DFT results

HSE06 predicts that CdZn₂O₃ (No. 9) has a net magnetic moment of 0.00 μB per atom.
r2SCAN predicts that Sr₅Br₈Cl₂ (No. 85) has a net magnetic moment of 0.00 μB per atom.
r2SCAN gives ThCrB₄ (No. 55) a net magnetic moment of 0.00 μB per atom.
r2SCAN predicts that Ta₂O₅ (No. 62) has a net magnetic moment of 0.00 μB per atom.